compound & system & functional & distance between F and its 4 nearest Si neighbours [angstrom] & force constant k of the F–Si stretch (4 nearest Si atoms) [eV/Å²] & distance between F and its 6 nearest C neighbours [angstrom] & force constant k of the F–C stretch (6 nearest C atoms) [eV/Å²] \\
\hline
3C-SiC & fluorine interstitial defect, charge state -1 & DFT (PBEsol) & 1.90 & 1.4 & 2.28 & 7.5 \\